## Y6P2SbAs3 (space group Cm)
PET-OMat-S (machine-learned potential) results
energy of formation: -1.51 eV/atom

## Fe3Pt2 (space group P-3m1)
r2SCAN results
remark: doubtful: it includes the strain energy of another functional's geometry
energy of formation: 0.03 eV/atom

## Pb3SnS4 (space group C2/m), C2/m order with 46% unlike pairs
PET-MAD-S 1.6 (machine-learned potential) results
energy of formation: -0.63 eV/atom

## cubic SrVO3 (space group Pm-3m)
LDA results
remark: doubtful: it includes the strain energy of another functional's geometry
energy of formation: -3.22 eV/atom